{"formula": "GeSi2", "sg": "P3m1", "xc": "PBE0", "calculated electronic band gap [eV]": 1.74}
{"formula": "InY3C", "sg": "Pm-3m", "case": "(110) plane strained biaxially by +2.4%", "xc": "r2SCAN", "minimum optical phonon frequency ω_min at the Γ point (imaginary modes negative) [cm⁻¹]": 85.39}